We ran r²SCAN on CuPdF₆ in C2 and found that its formation enthalpy is -1.6 eV atom⁻¹.
When K₂MnI₄ in P2₁/m is calculated with r2SCAN+rVV10, the maximum on-site magnetic moment is 4.40 μB, the μ0M is 0.00 T and the FM stabilisation energy against the most favourable competing order is -2 meV per magnetic atom.
We ran r2SCAN+rVV10 on Sr₂MnGaO₅ in Ima2 and found that its mass density is 5.33 g/cm^3, its ΔE vs. competing phases is -8 meV atom⁻¹ and its cohesive energy is 5.42 eV atom⁻¹.
When TlCu(BF₄)F₂ in P2₁/m is calculated with r²SCAN, the formation enthalpy is -2.5 eV atom⁻¹.